Calculated properties

| compound | functional | length of the breaking Al-F bond in the transition state [Å] | TS imaginary mode frequency with a frozen slab (absolute value) [cm⁻¹] | q_Bader(ads) at the TS [e] | zero-point energy correction to the forward activation energy [eV] |
|---|---|---|---|---|---|
| loss of one F atom from adsorbed Al(C2H5)F to the surface, forming Al(C2H5)* and F*, on Al-terminated Ni2Al3(10-11) | rev-vdW-DF2 | 2.61 | 59 | -0.49 | -0.01 |
| bond-breaking step that turns adsorbed Al(C2H5)2F into adsorbed Al(C2H5)2 plus fluorine adatom on Al/Ru-terminated RuAl(110) | rev-vdW-DF2 | 2.88 | 56 | -0.07 | -0.02 |